O adsorbed on the Ru(0001) surface with 1.9 preadsorbed EtCp ligands per nm², slab cell with a surface area of 1.59 nm² by optB88-vdW//rev-vdW-DF2 (remark: the same calculation in rev-vdW-DF2 missed its lab check on clean surfaces; the clean surface's cell may differ in width) => change in adsorption energy relative to the clean surface (positive = weaker binding) 0.07 eV
the reaction MoI4* + SiCl3* → MoI3* + SiCl3I* on Si-terminated tetragonal MoSi2(112) by rev-vdW-DF2 (remark: this method puts whole depositions too far uphill) => reaction energy at infinite separation of the adsorbed species -0.33 eV
amorphous Al2O3 with 7.2 OH/nm², MoO2Cl2 adsorbed on a full inhibitor layer of trichloro(propyl)silane (bound by Si(nPr)Cl3 + H* → SiC3H7Cl2* + HCl; 2.7 per nm²), in-plane cell area 1.11 nm² by optB88-vdW//r²SCAN+rVV10 (remark: not checked against measurements; one patch of a glass that a learned potential made; the slab has a lower form) => E_ads of the molecule (negative = bound) -0.86 eV
c-In2O3, titanium substitutional on indium, In position of site symmetry C2, defect charge +1, electron-phonon scattering not included by HSE06 (partly with r²SCAN force constants) + T-matrix and Boltzmann transport (remark: the same calculation in r2SCAN missed its lab check on dopants that give free carriers; the defect's scattering is probably a little low) => k_L (300 K, defect conc. 1e17 cm⁻³) 12.8 W/(m·K), phonon heat conductivity for 1 × 10¹⁸ defects per cubic centimetre at 300 K 12.7 W/(m·K), lattice heat conductivity for 1 × 10¹⁹ defects per cubic centimeter at 300 K 12.7 W/(m·K), 300 K lattice thermal conductivity at a defect density of 1E20 cm-3 12.0 W/(m·K), κ_L at 300 K with 1 × 10²¹ defects/cm³ 9.15 W/(m·K)
δ-ZnCl2(100), reaction Zn* + 2 Cl* + en(g) → Zn vacancy + ZnCl2(en)(g) (en = ethylenediamine) at a top Zn atom (originally bonded to 4 Cl), 1.82 nm² cell by RPBE//r²SCAN+rVV10 (remark: not checked against measurements) => overall ΔE per removed atom 0.08 eV
two-atom system of uncharged Be and Cs in free space, lowest unrestricted SCF solution located by scalar-relativistic MP2 (remark: unlike r2SCAN's) => number of excess majority-spin electrons at a distance of 0.45 Å 1, number of excess majority-spin electrons at a distance of 0.5 Å 1
amorphous In-Zn-O with In:Zn = 1:3, Zn atom (neighbours O at 1.95, 1.98 and 1.99 Å; H at 1.64 Å; nearest metal Zn at 2.77 Å; 1.64 Å from the defect) at an O vacancy holding two H (charge 0; as two H on metals; the missing O was bonded to 1 In and 3 Zn; nearest metals Zn at 1.9 Å, Zn at 2.1 Å, Zn at 2.2 Å, In at 2.3 Å and Zn at 3.0 Å) by HSE06 on r²SCAN geometries (remark: such values missed their lab check; a learned potential made the glass) => C_Q(⁶⁷Zn) -14.6 MHz, electric field gradient asymmetry parameter 0.25
surface reaction IrCl₃(ads) + AlH₂(ads) → AlH₂Cl(ads) + IrCl₂(ads) on Ir(111) by optB88-vdW//rev-vdW-DF2 (remark: the same calculation in rev-vdW-DF2 missed its lab check; a bond is so stretched that an adsorbate may be little more than its pieces; no saddle, as the path falls straight to the products) => barrier along the proposed path, relative to the separately adsorbed reactants 0.25 eV
α-quartz SiO2, iron substitutional on silicon, ground-state configuration in each charge state by DD-r²SCAN (remark: the supercell may bias an open shell's anisotropy; not checked against measurements) => lowest principal value of the defect elastic dipole, q = -1, Fermi energy at the valence-band maximum (expansion positive) 0.9 eV, elastic dipole tensor, middle principal component, q = -1, E_F at VBM, positive if the defect expands the lattice 2.2 eV, largest principal value of the elastic dipole tensor in charge state -1 with the Fermi level at the VBM (positive for lattice expansion) 6.7 eV
H-terminated Si(111) (one H per surface Si) after addition of 2.6 HCl per nm², recoil ejection of Cl from the surface, topmost Cl, bonded to 1 surface Si atom, initial velocity along the outward normal, 1.15 nm² supercell, T = 0 K by PBEsol on r²SCAN geometries (remark: the same calculation in r2SCAN missed its lab check on differences between elements' cohesive energies) => energy cost of removing a neutral chlorine atom with all atomic positions fixed 4.70 eV
GaN, vacant nitrogen site paired with a vacant gallium site, -1 charge state, S = 1/2, symmetry close to C1 by r²SCAN on HSE06 geometries => total gallium spin population -0.02 electrons, total nitrogen spin population 1.02 electrons
reaction Ti(CH3)2Cp2(g) + 7 AlH3(N(CH3)3)(g) → Al3Ti(s) + 2 AlCp(g) + 2 AlH2(CH3)(g) + 7 N(CH3)3(g) + 17/2 H2(g) by RPBE//rev-vdW-DF2 (remark: this method missed its lab check, putting depositions too far uphill) => reaction energy without zero-point or thermal corrections 1.22 eV, Δ_rG at 200 °C, p_i = 1 bar for every gas -6.68 eV, Δ_rG at 300 °C, p_i = 1 bar for every gas -8.19 eV, Δ_rG at 400 °C, p_i = 1 bar for every gas -9.70 eV
amorphous indium gallium zinc oxide with an atomic ratio of In:Ga:Zn = 2:2:1, In atom (with a share of the trapped electrons; neighbours O at 2.17, 2.18, 2.20, 2.29 and 2.34 Å; nearest metal In at 2.83 Å; 4.95 Å from the defect) at interstitial H (charge -1; as a hydroxyl; nearest metals Ga at 2.4 Å, Zn at 2.4 Å, Ga at 2.6 Å, In at 2.8 Å and Zn at 2.9 Å) by r2SCAN meta-GGA (remark: such values missed their lab check, which had only other elements; a learned potential made the glass; it may ionize in a larger cell; metals trap two of the electrons, and in HSE06 such forms are almost never as stable as charge +1) => ¹¹⁵In quadrupolar coupling constant C_Q 181 MHz, electric field gradient asymmetry parameter 0.16
germanium dangling bond back-bonded to three germanium atoms near the interface of Al2O3 with Ge(001), 0.5 Å into the Ge from interface 2, the lower (001) face of Ge against Al2O3, Fermi level at the VBM of Ge, against H2 molecules by r2SCAN meta-GGA (remark: one site in one model; not checked against measurements) => defect formation energy from the H-passivated site, charge state 0 0.67 eV, defect formation energy from the H-passivated site, charge state -1 0.55 eV
C (space group No. 227), S substituting for C at the (111) coherent twin boundary, charge state 0 by PBEsol on r²SCAN geometries (remark: not checked against measurements) => segregation energy at the site closest to the fault plane (negative = bound) -0.281 eV
aqueous conversion of [ZrF2(OH)2(H2O)2] (distorted octahedral, singlet) to [ZrF2(OH)2(H2O)3] (pentagonal bipyramidal, singlet), atom balance closed with H2O(liq) by r²SCAN-D4/SMD//B3LYP-D4 with no outer waters (remark: not checked against measurements) => standard-state Gibbs free energy change (25 °C) 21.1 kJ mol⁻¹
Mn-for-Al substitution at the (101)[010] symmetric tilt grain boundary in the θ phase CuAl2, A = 0.92 nm² per solute by r2SCAN meta-GGA (remark: not checked against measurements; a lower structure of the clean boundary exists) => minimum segregation energy over all sites, relative to a substitutional site in bulk CuAl2 (negative if bound) -0.13 eV
ZnInGaO4 (space group No. 160), chromium substitutional on zinc, ordered host, defect charge +2, spin moment 2 μ_B per defect, carrier scattering of phonons omitted, defect density 1E20/cm³, direction-averaged by HSE06 (partly with r²SCAN force constants) + T-matrix and Boltzmann transport (remark: the same calculation in r2SCAN missed its lab check on dopants that give free carriers; the defect's scattering is probably a little low; leaves out scattering by the defect's spin or reorientation; the real, disordered material conducts heat much less well) => phonon heat conductivity at a temperature of 200 K 34.3 W/(m·K), phonon heat conductivity at a temperature of 400 K 15.5 W/(m·K), phonon heat conductivity at a temperature of 600 K 10.1 W/(m·K)
AbA BcB AbA polytype of 3-layer MoS2, site order: bottom to top, uppercase = anion by optB86b-vdW (remark: not checked against measurements) => electrostatic potential offset of layer 2 relative to layer 1 (averaged over each layer's atoms, layers labelled from the bottom) -48.6 mV, electrostatic potential offset of layer 3 relative to layer 2 (averaged over each layer's atoms, layers labelled from the bottom) 48.6 mV
cubic BAs, cobalt substitutional on boron, atoms exchanged with reservoirs of the pure elements by r²SCAN with HSE06 band edges (remark: not checked against measurements) => defect formation energy at mid-gap 1.93 eV, favored charge state for the Fermi level at the gap center -1 e
gaseous WS3, name: tungsten trisulfide by binary-encounter-Bethe (BEB) theory on Hartree-Fock orbitals with an ωB97M-V threshold (remark: not checked against measurements; Hartree-Fock's electronic state may differ from DFT's) => total electron impact ionisation cross-section at 10 eV 0.245 Å², total electron impact ionisation cross-section at 12 eV 1.27 Å², total electron impact ionisation cross-section at 15 eV 3.90 Å², total electron impact ionisation cross-section at 20 eV 7.89 Å², total electron impact ionisation cross-section at 30 eV 12.4 Å², total electron impact ionisation cross-section at 50 eV 15.4 Å²
cleavage of the Ge–Ge bond in the Ge cluster model GeH(GeH3)2-GeH3 by aqueous OH⁻, direct reaction in 1 M etchant without forming an adduct, 3 extra explicit solvent waters by LC-ωPBE-D3(BJ)/SMD//B3LYP-D4 (remark: this method missed its lab check; ωB97M-V's barriers for Ge and SiGe are far above those from measured etch rates) => effective activation Gibbs energy at 25 °C (maximum rise above the lowest preceding minimum, reactants included) 125.1 kJ mol⁻¹, log10 of the per-bond transition state theory rate in s⁻¹ at 25 °C in 1 M etchant -9.1
the aqueous reaction SiHF2(GeH3) + H2O → SiHF2(OH) + GeH4, undissociated molecules at 1 mol/L in pure water, no explicit solvent by PBE0-D3(BJ)/SMD//B3LYP-D4 (remark: checked against only a few measurements) => Δ_rG(25 °C) -102.4 kJ mol⁻¹
bare Mo(110), Cl atom (bonded to 3 Mo of the surface) of reacted MoO2Cl2 (split into ClMo (on Mo), 2 × O (on Mo) and Cl (on Mo)), coverage 0.89 per nm² by r²SCAN ΔSCF on r²SCAN+rVV10 geometries (remark: its lab check passed, but had no case like this; other products may be lower) => Cl 2p3/2 core-level binding energy (CLBE, Fermi-level reference, aligned to one measured peak) 199.33 eV
(100) boundary between ferroelectric domains with polarizations 180° apart in tetragonal BaTiO3, with a and b clamped to SrTiO3 by DFT (PBEsol) (remark: the same calculation in r2SCAN+rVV10 missed its lab check) => wall width 2ξ of a tanh profile 2.2 angstrom
polar orthorhombic (Pca21) ZrO2 with Sr on 3.12% of the cation sites and compensating vacancies on 1.56% of the O sites, (111) film at -1% biaxial strain, one quasi-random Zr31SrO63 cell, uniform polarization reversal with oxygen crossing the cation planes, through Pbcm by r²SCAN+rVV10 => mean anion–cation relative displacement 0.673 angstrom, effective charge of an anion over its travel -2.01 e
single missing O atom in a stack of amorphous Al2O3 between two Ru(0001) electrodes, amorphous Al2O3 region, 5.4 Å away from the last atomic plane of the electrode at interface 1, bonded to 3×Al, 10.5×10¹³ cm⁻² by HSE06 hybrid DFT (remark: one site in one model; only metastable here; includes a wider rearrangement of the stack; includes a false magnetism of the electrode; far spins add noise; not checked against measurements) => defect formation energy for electrons exchanged with the electrode Fermi level, with respect to O2 molecules 6.20 eV, ΔE_scav for O from this site to an interstitial position in the bulk-like part of the electrode (< 0 favourable) 7.29 eV, energy change on moving this site's O atom to the closer interface (negative if energetically favorable) 3.17 eV
amorphous TiO2 with 4.1 OH/nm², reaction Hf(NO3)4 → Hf(NO3)3* + NO3*, in-plane cell area 1.46 nm² by optB88-vdW//r²SCAN+rVV10 (remark: not checked against measurements; one patch of a glass that a learned potential made) => energy of the adsorbed products relative to the separated reactants, with surface annealing -1.68 eV
gaseous Fe(dmbd)⁻, sextet, anion of: (2,3-dimethylbutadiene)iron by ωB97X-D3(BJ) (remark: a ground state's spin is unsure; the ion may have a lower form) => Hirshfeld charge on Fe -0.17 e, Hirshfeld charge on the 2,3-dimethylbutadiene ligand -0.84 e, unpaired spin population on iron from Hirshfeld analysis 4.51, Hirshfeld spin population on the 2,3-dimethylbutadiene ligand 0.49
Rh2Si (space group No. 62), (101) face, outer planes as cut: Rh/Rh/Si/Rh at depths of 0.0/0.8/1.2/1.4 Å, axes: 5.5 × 3.9 × 7.4 Å by optB88-vdW//rev-vdW-DF2 (remark: not checked against measurements) => surface energy σ (at mid-range chemical potentials) 2.44 J m-2
an extra Al atom in amorphous Y2Si2O7, charge +1, Fermi level at mid-gap, mean over cells' lowest sites by PBEsol on r²SCAN geometries (remark: not checked against measurements; a learned potential made the glass) => solution energy with respect to elemental bulk Al -1.06 eV, solution energy relative to an isolated Al atom -4.87 eV
the aqueous cleavage of the Si-N bond of Si(OH)3-NHSi(CH3)3 (a cluster model of SiCN) by F⁻, 3 further explicit waters, etchant at 1 mol/L, associative path by PBE0-D3(BJ)/SMD//B3LYP-D4 (remark: this method missed its lab check; ωB97M-V's Si-N barriers are far below those from measured etch rates) => effective activation Gibbs energy at 25 °C (maximum rise above the lowest preceding minimum, reactants included) 66.5 kJ mol⁻¹, log10 of the per-bond transition state theory rate in s⁻¹ at 25 °C in 1 M etchant 1.1